DFT results

1. Ta3NbSe8, 2D form: SevenNet-0 (machine-learned potential) (remark: doubtful: the cell and its end members may not have kept one structure) E_mix (reference: TaSe2 and NbSe2 sheets of the same type) -2.109 meV atom⁻¹
2. TaNb3Se8, 2D form: rSCAN (remark: doubtful: it includes the strain energy of another functional's geometry) E_mix (reference: TaSe2 and NbSe2 sheets of the same type) -3.338 meV atom⁻¹